First-principles data

W (space group Im-3m), I migration by the interstitial mechanism; RPBE + harmonic transition-state theory on rescaled r2SCAN geometries and vibrations (remark: not checked against measurements; the small cell strains the interstitial, raising its energy; the small cell strains the saddle, raising its energy; most of the impurity would be trapped at vacancies, so a measured diffusivity would be lower); common logarithm of the diffusion constant in m² s⁻¹ at 100 °C: -12.9; common logarithm of the diffusion constant in m² s⁻¹ at 400 °C: -10.4; common logarithm of the diffusion constant in m² s⁻¹ at 800 °C: -9.3; activation energy for diffusion from the Arrhenius slope at 400 °C: 0.40 eV; log10 D_0 (D_0 in m²/s, T = 400 °C): -7.4
hexagonal B2 Ti1 (space group P6/mmm), Hᵢ migration, no tunneling, in the slowest direction, along [001]; r2SCAN + harmonic transition-state theory (remark: not checked against measurements); common logarithm of the diffusion constant in m² s⁻¹ at 100 °C: -27.3; common logarithm of the diffusion constant in m² s⁻¹ at 400 °C: -17.7; common logarithm of the diffusion constant in m² s⁻¹ at 800 °C: -13.3; activation energy for diffusion from the Arrhenius slope at 400 °C: 1.59 eV; log10 D_0 (D_0 in m²/s, T = 400 °C): -5.8
hexagonal Zr (space group P6₃/mmc), Nᵢ migration, in the fastest direction, nearly isotropic; RPBE + harmonic transition-state theory on rescaled r2SCAN geometries and vibrations (remark: the same calculation in r2SCAN missed its lab check on diffusivities); common logarithm of the diffusion constant in m² s⁻¹ at 100 °C: -36.0; common logarithm of the diffusion constant in m² s⁻¹ at 400 °C: -22.6; common logarithm of the diffusion constant in m² s⁻¹ at 800 °C: -16.4; activation energy for diffusion from the Arrhenius slope at 400 °C: 2.22 eV; log10 D_0 (D_0 in m²/s, T = 400 °C): -6.0
hexagonal Ti (space group P6₃/mmc), Bᵢ migration, in the fastest direction, within the (001) plane; PBEsol + harmonic transition-state theory on rescaled r2SCAN geometries and vibrations (remark: the same calculation in r2SCAN missed its lab check on diffusivities); common logarithm of the diffusion constant in m² s⁻¹ at 100 °C: -19.9; common logarithm of the diffusion constant in m² s⁻¹ at 400 °C: -13.6; common logarithm of the diffusion constant in m² s⁻¹ at 800 °C: -10.6; activation energy for diffusion from the Arrhenius slope at 400 °C: 1.06 eV; log10 D_0 (D_0 in m²/s, T = 400 °C): -5.7
tetragonal Al1 Ti1 (space group P4/mmm), Cᵢ migration, in the slowest direction, along [001]; PBEsol + harmonic transition-state theory on rescaled r2SCAN geometries and vibrations (remark: not checked against measurements; run without spin, though r2SCAN would give the crystal moments; reaching this path from the most stable site may cost more); common logarithm of the diffusion constant in m² s⁻¹ at 100 °C: -40.2; common logarithm of the diffusion constant in m² s⁻¹ at 400 °C: -24.5; common logarithm of the diffusion constant in m² s⁻¹ at 800 °C: -17.4; activation energy for diffusion from the Arrhenius slope at 400 °C: 2.60 eV; log10 D_0 (D_0 in m²/s, T = 400 °C): -5.1
Mo3Al (space group Pm-3n), Cl migration by the interstitial mechanism; RPBE + harmonic transition-state theory on rescaled r2SCAN geometries and vibrations (remark: not checked against measurements; most of the impurity would be trapped at vacancies, so a measured diffusivity would be lower); common logarithm of the diffusion constant in m² s⁻¹ at 100 °C: -10.5; common logarithm of the diffusion constant in m² s⁻¹ at 400 °C: -8.7; common logarithm of the diffusion constant in m² s⁻¹ at 800 °C: -7.9; activation energy for diffusion from the Arrhenius slope at 400 °C: 0.30 eV; log10 D_0 (D_0 in m²/s, T = 400 °C): -6.4
Ru (space group P63/mmc), N migration by the interstitial mechanism, in the slowest direction, within the (001) plane; RPBE + harmonic transition-state theory on rescaled r2SCAN geometries and vibrations (remark: the same calculation in r2SCAN missed its lab check on diffusivities); common logarithm of the diffusion constant in m² s⁻¹ at 100 °C: -21.4; common logarithm of the diffusion constant in m² s⁻¹ at 400 °C: -14.7; common logarithm of the diffusion constant in m² s⁻¹ at 800 °C: -11.5; activation energy for diffusion from the Arrhenius slope at 400 °C: 1.12 eV; log10 D_0 (D_0 in m²/s, T = 400 °C): -6.3
orthorhombic Ni2 Si1 (space group Pnma), Fᵢ migration, in the fastest direction, along [010]; r2SCAN + harmonic transition-state theory (remark: not checked against measurements; most of the impurity would be trapped at vacancies, so a measured diffusivity would be lower); common logarithm of the diffusion constant in m² s⁻¹ at 100 °C: -11.8; common logarithm of the diffusion constant in m² s⁻¹ at 400 °C: -9.7; common logarithm of the diffusion constant in m² s⁻¹ at 800 °C: -8.7; activation energy for diffusion from the Arrhenius slope at 400 °C: 0.36 eV; log10 D_0 (D_0 in m²/s, T = 400 °C): -7.0
cubic Al1 Ru1 (space group Pm-3m), Fᵢ migration; PBEsol + harmonic transition-state theory on rescaled r2SCAN geometries and vibrations (remark: not checked against measurements; rough, as the barrier is comparable to kT; most of the impurity would be trapped at vacancies, so a measured diffusivity would be lower); common logarithm of the diffusion constant in m² s⁻¹ at 100 °C: -8.5; common logarithm of the diffusion constant in m² s⁻¹ at 400 °C: -8.0; common logarithm of the diffusion constant in m² s⁻¹ at 800 °C: -7.8; activation energy for diffusion from the Arrhenius slope at 400 °C: 0.08 eV; log10 D_0 (D_0 in m²/s, T = 400 °C): -7.4
tetragonal Al2 Cu1 (space group I4/mcm), Nᵢ migration, in the slowest direction, within the (001) plane; r2SCAN+rVV10 + harmonic transition-state theory on rescaled r2SCAN geometries and vibrations (remark: not checked against measurements); common logarithm of the diffusion constant in m² s⁻¹ at 100 °C: -42.4; common logarithm of the diffusion constant in m² s⁻¹ at 400 °C: -25.9; common logarithm of the diffusion constant in m² s⁻¹ at 800 °C: -18.3; activation energy for diffusion from the Arrhenius slope at 400 °C: 2.74 eV; log10 D_0 (D_0 in m²/s, T = 400 °C): -5.4
orthorhombic Mo1 N1 (space group Pnma), Hᵢ migration, no tunneling, in the slowest direction, along [100]; PBEsol + harmonic transition-state theory on rescaled r2SCAN geometries and vibrations (remark: not checked against measurements; most of the impurity would be trapped at vacancies, so a measured diffusivity would be lower); common logarithm of the diffusion constant in m² s⁻¹ at 100 °C: -21.8; common logarithm of the diffusion constant in m² s⁻¹ at 400 °C: -14.7; common logarithm of the diffusion constant in m² s⁻¹ at 800 °C: -11.5; activation energy for diffusion from the Arrhenius slope at 400 °C: 1.18 eV; log10 D_0 (D_0 in m²/s, T = 400 °C): -5.9
orthorhombic Si2 Ti1 (space group Fddd), Nᵢ migration, with a the shortest axis and c the longest, in the fastest direction, along [010]; r2SCAN+rVV10 + harmonic transition-state theory on rescaled r2SCAN geometries and vibrations (remark: not checked against measurements); common logarithm of the diffusion constant in m² s⁻¹ at 100 °C: -19.6; common logarithm of the diffusion constant in m² s⁻¹ at 400 °C: -13.6; common logarithm of the diffusion constant in m² s⁻¹ at 800 °C: -10.8; activation energy for diffusion from the Arrhenius slope at 400 °C: 1.00 eV; log10 D_0 (D_0 in m²/s, T = 400 °C): -6.1
tetragonal Si2 W1 (space group I4/mmm), Bᵢ migration, in the fastest direction, along [001]; RPBE + harmonic transition-state theory on rescaled r2SCAN geometries and vibrations (remark: not checked against measurements; most of the impurity would be trapped at vacancies, so a measured diffusivity would be lower); common logarithm of the diffusion constant in m² s⁻¹ at 100 °C: -27.8; common logarithm of the diffusion constant in m² s⁻¹ at 400 °C: -18.1; common logarithm of the diffusion constant in m² s⁻¹ at 800 °C: -13.6; activation energy for diffusion from the Arrhenius slope at 400 °C: 1.62 eV; log10 D_0 (D_0 in m²/s, T = 400 °C): -6.0
orthorhombic Ni1 Si1 (space group Pnma), Fᵢ migration, on the way F takes a site of Si and pushes that atom out, in the fastest direction, along [010]; r2SCAN+rVV10 + harmonic transition-state theory on rescaled r2SCAN geometries and vibrations (remark: not checked against measurements; most of the impurity would be trapped at vacancies, so a measured diffusivity would be lower); common logarithm of the diffusion constant in m² s⁻¹ at 100 °C: -15.5; common logarithm of the diffusion constant in m² s⁻¹ at 400 °C: -11.5; common logarithm of the diffusion constant in m² s⁻¹ at 800 °C: -9.7; activation energy for diffusion from the Arrhenius slope at 400 °C: 0.65 eV; log10 D_0 (D_0 in m²/s, T = 400 °C): -6.6
cubic Al3 Sc1 (space group Pm-3m), Clᵢ migration; PBEsol + harmonic transition-state theory on rescaled r2SCAN geometries and vibrations (remark: not checked against measurements; most of the impurity would be trapped at vacancies, so a measured diffusivity would be lower); common logarithm of the diffusion constant in m² s⁻¹ at 100 °C: -11.9; common logarithm of the diffusion constant in m² s⁻¹ at 400 °C: -9.8; common logarithm of the diffusion constant in m² s⁻¹ at 800 °C: -8.9; activation energy for diffusion from the Arrhenius slope at 400 °C: 0.34 eV; log10 D_0 (D_0 in m²/s, T = 400 °C): -7.3
orthorhombic Si1 Ti1 (space group Pnma), Hᵢ migration, no tunneling, in the slowest direction, along [001]; r2SCAN + harmonic transition-state theory (remark: not checked against measurements); common logarithm of the diffusion constant in m² s⁻¹ at 100 °C: -17.9; common logarithm of the diffusion constant in m² s⁻¹ at 400 °C: -12.6; common logarithm of the diffusion constant in m² s⁻¹ at 800 °C: -10.1; activation energy for diffusion from the Arrhenius slope at 400 °C: 0.87 eV; log10 D_0 (D_0 in m²/s, T = 400 °C): -6.0
orthorhombic Rh1 Si1 (space group Pnma), Oᵢ migration, in the fastest direction, along [010]; r2SCAN+rVV10 + harmonic transition-state theory on rescaled r2SCAN geometries and vibrations (remark: not checked against measurements; rough, as the barrier is comparable to kT); common logarithm of the diffusion constant in m² s⁻¹ at 100 °C: -8.1; common logarithm of the diffusion constant in m² s⁻¹ at 400 °C: -7.4; common logarithm of the diffusion constant in m² s⁻¹ at 800 °C: -7.1; activation energy for diffusion from the Arrhenius slope at 400 °C: 0.12 eV; log10 D_0 (D_0 in m²/s, T = 400 °C): -6.5
cubic Al1 Ni1 (space group Pm-3m), Fᵢ migration; r2SCAN+rVV10 + harmonic transition-state theory on rescaled r2SCAN geometries and vibrations (remark: not checked against measurements; most of the impurity would be trapped at vacancies, so a measured diffusivity would be lower); common logarithm of the diffusion constant in m² s⁻¹ at 100 °C: -11.7; common logarithm of the diffusion constant in m² s⁻¹ at 400 °C: -9.7; common logarithm of the diffusion constant in m² s⁻¹ at 800 °C: -8.7; activation energy for diffusion from the Arrhenius slope at 400 °C: 0.34 eV; log10 D_0 (D_0 in m²/s, T = 400 °C): -7.1
cubic Ni (space group Fm-3m), Cᵢ migration, ferromagnetic; PBEsol + harmonic transition-state theory on rescaled RPBE geometries and vibrations (remark: the same calculation in RPBE missed its lab check on diffusivities); common logarithm of the diffusion constant in m² s⁻¹ at 100 °C: -29.5; common logarithm of the diffusion constant in m² s⁻¹ at 400 °C: -18.8; common logarithm of the diffusion constant in m² s⁻¹ at 800 °C: -13.8; activation energy for diffusion from the Arrhenius slope at 400 °C: 1.79 eV; log10 D_0 (D_0 in m²/s, T = 400 °C): -5.4
one hydrogen atom introduced into the amorphous Ti₃₇Al₂₇C₃₆ structure, mean over cells, no tunneling; RPBE + harmonic transition-state theory on rescaled r2SCAN geometries and vibrations (remark: not checked against measurements; for H in metallic glasses such barriers are mostly above the measured ones; a learned potential made the glass; may be off by several orders of magnitude); log10 diff. coeff. (m²/s) at 25 °C: -21.7; log10 diff. coeff. (m²/s) at 100 °C: -18.7; log10 diff. coeff. (m²/s) at 400 °C: -13.1
cubic Al1 Ir1 (space group Pm-3m), Hᵢ migration, no tunneling; r2SCAN+rVV10 + harmonic transition-state theory on rescaled r2SCAN geometries and vibrations (remark: not checked against measurements; the real crystal is probably full of vacancies, unlike this ideal one; most of the impurity would be trapped at vacancies, so a measured diffusivity would be lower); common logarithm of the diffusion constant in m² s⁻¹ at 100 °C: -14.9; common logarithm of the diffusion constant in m² s⁻¹ at 400 °C: -11.0; common logarithm of the diffusion constant in m² s⁻¹ at 800 °C: -9.2; activation energy for diffusion from the Arrhenius slope at 400 °C: 0.65 eV; log10 D_0 (D_0 in m²/s, T = 400 °C): -6.2
TiN (space group Fm-3m), S migration by the interstitial mechanism, at rest S takes a site of N and pushes that atom out; RPBE + harmonic transition-state theory on rescaled r2SCAN geometries and vibrations (remark: not checked against measurements; the small cell strains the interstitial, raising its energy; the small cell strains the saddle, raising its energy; most of the impurity would be trapped at vacancies, so a measured diffusivity would be lower); common logarithm of the diffusion constant in m² s⁻¹ at 100 °C: -43.1; common logarithm of the diffusion constant in m² s⁻¹ at 400 °C: -26.9; common logarithm of the diffusion constant in m² s⁻¹ at 800 °C: -19.4; activation energy for diffusion from the Arrhenius slope at 400 °C: 2.69 eV; log10 D_0 (D_0 in m²/s, T = 400 °C): -6.8
Ta2N (space group P-31m), H migration by the interstitial mechanism, no tunneling, in the fastest direction, within the (001) plane; r2SCAN + harmonic transition-state theory (remark: not checked against measurements; reaching this path from the most stable site may cost more); common logarithm of the diffusion constant in m² s⁻¹ at 100 °C: -13.5; common logarithm of the diffusion constant in m² s⁻¹ at 400 °C: -10.3; common logarithm of the diffusion constant in m² s⁻¹ at 800 °C: -9.0; activation energy for diffusion from the Arrhenius slope at 400 °C: 0.50 eV; log10 D_0 (D_0 in m²/s, T = 400 °C): -6.6
cubic Al1 Rh1 (space group Pm-3m), Clᵢ migration; r2SCAN+rVV10 + harmonic transition-state theory on rescaled r2SCAN geometries and vibrations (remark: not checked against measurements; the small cell strains the interstitial, raising its energy; the small cell strains the saddle, raising its energy; most of the impurity would be trapped at vacancies, so a measured diffusivity would be lower); common logarithm of the diffusion constant in m² s⁻¹ at 100 °C: -12.3; common logarithm of the diffusion constant in m² s⁻¹ at 400 °C: -9.9; common logarithm of the diffusion constant in m² s⁻¹ at 800 °C: -8.8; activation energy for diffusion from the Arrhenius slope at 400 °C: 0.40 eV; log10 D_0 (D_0 in m²/s, T = 400 °C): -6.9
tetragonal Al3 Ru2 (space group I4/mmm), Nᵢ migration, in the slowest direction, along [001]; RPBE + harmonic transition-state theory on rescaled r2SCAN geometries and vibrations (remark: not checked against measurements; reaching this path from the most stable site may cost more); common logarithm of the diffusion constant in m² s⁻¹ at 100 °C: -33.5; common logarithm of the diffusion constant in m² s⁻¹ at 400 °C: -21.0; common logarithm of the diffusion constant in m² s⁻¹ at 800 °C: -15.3; activation energy for diffusion from the Arrhenius slope at 400 °C: 2.07 eV; log10 D_0 (D_0 in m²/s, T = 400 °C): -5.6
TiAlN2 (space group I41/amd), O migration by the interstitial mechanism, at rest O takes a site of N and pushes that atom out, in the fastest direction, within the (001) plane; RPBE + harmonic transition-state theory on rescaled r2SCAN geometries and vibrations (remark: not checked against measurements; most of the impurity would be trapped at vacancies, so a measured diffusivity would be lower); common logarithm of the diffusion constant in m² s⁻¹ at 100 °C: -36.3; common logarithm of the diffusion constant in m² s⁻¹ at 400 °C: -23.3; common logarithm of the diffusion constant in m² s⁻¹ at 800 °C: -17.2; activation energy for diffusion from the Arrhenius slope at 400 °C: 2.17 eV; log10 D_0 (D_0 in m²/s, T = 400 °C): -7.1
trigonal Al3 Ni2 (space group P-3m1), Oᵢ migration, in the slowest direction, along [001]; PBEsol + harmonic transition-state theory on rescaled r2SCAN geometries and vibrations (remark: not checked against measurements; a lower path may have been missed; reaching this path from the most stable site may cost more); common logarithm of the diffusion constant in m² s⁻¹ at 100 °C: -49.8; common logarithm of the diffusion constant in m² s⁻¹ at 400 °C: -30.4; common logarithm of the diffusion constant in m² s⁻¹ at 800 °C: -21.4; activation energy for diffusion from the Arrhenius slope at 400 °C: 3.22 eV; log10 D_0 (D_0 in m²/s, T = 400 °C): -6.3
one oxygen atom introduced into the amorphous Ta₇₅Si₂₅ structure, mean over cells, no tunneling; r2SCAN + harmonic transition-state theory (remark: not checked against measurements; the glass itself settled at a site, which makes this unsure; for H in metallic glasses such barriers are mostly above the measured ones; a learned potential made the glass; may be off by several orders of magnitude); log10 diff. coeff. (m²/s) at 25 °C: -40.7; log10 diff. coeff. (m²/s) at 100 °C: -33.9; log10 diff. coeff. (m²/s) at 400 °C: -21.7
RuSi (space group Pm-3m), C migration by the interstitial mechanism; r2SCAN+rVV10 + harmonic transition-state theory on rescaled r2SCAN geometries and vibrations (remark: not checked against measurements; most of the impurity would be trapped at vacancies, so a measured diffusivity would be lower); common logarithm of the diffusion constant in m² s⁻¹ at 100 °C: -27.9; common logarithm of the diffusion constant in m² s⁻¹ at 400 °C: -18.2; common logarithm of the diffusion constant in m² s⁻¹ at 800 °C: -13.7; activation energy for diffusion from the Arrhenius slope at 400 °C: 1.61 eV; log10 D_0 (D_0 in m²/s, T = 400 °C): -6.1
one oxygen atom introduced into the amorphous TiSi structure, mean over cells, no tunneling; RPBE + harmonic transition-state theory on rescaled r2SCAN geometries and vibrations (remark: not checked against measurements; a site's energy may be too low, if the glass itself settled; a most stable site has a host atom moved to another place, and a lower one may have been missed; for H in metallic glasses such barriers are mostly above the measured ones; a learned potential made the glass; may be off by several orders of magnitude); log10 diff. coeff. (m²/s) at 25 °C: -37.5; log10 diff. coeff. (m²/s) at 100 °C: -31.2; log10 diff. coeff. (m²/s) at 400 °C: -20.2
cubic C1 Ta1 (space group Fm-3m), Fᵢ migration, at rest F takes a site of C and pushes that atom out; r2SCAN+rVV10 + harmonic transition-state theory on rescaled r2SCAN geometries and vibrations (remark: not checked against measurements; one saddle of the network is mostly a move of host atoms, with an assumed prefactor; most of the impurity would be trapped at vacancies, so a measured diffusivity would be lower); common logarithm of the diffusion constant in m² s⁻¹ at 100 °C: -24.2; common logarithm of the diffusion constant in m² s⁻¹ at 400 °C: -17.0; common logarithm of the diffusion constant in m² s⁻¹ at 800 °C: -13.7; activation energy for diffusion from the Arrhenius slope at 400 °C: 1.19 eV; log10 D_0 (D_0 in m²/s, T = 400 °C): -8.1
hexagonal N1 Ta1 (space group P-62m), Fᵢ migration, on the way F takes a site of N and pushes that atom out, in the fastest direction, along [001]; r2SCAN + harmonic transition-state theory (remark: not checked against measurements; a lower path may have been missed); common logarithm of the diffusion constant in m² s⁻¹ at 100 °C: -67.0; common logarithm of the diffusion constant in m² s⁻¹ at 400 °C: -39.7; common logarithm of the diffusion constant in m² s⁻¹ at 800 °C: -27.1; activation energy for diffusion from the Arrhenius slope at 400 °C: 4.52 eV; log10 D_0 (D_0 in m²/s, T = 400 °C): -5.8